Simulation summary

TiSiO4 (P2) by GGA-PBEsol -> avg. distance from Ti to its 4 NNs 1.805 Å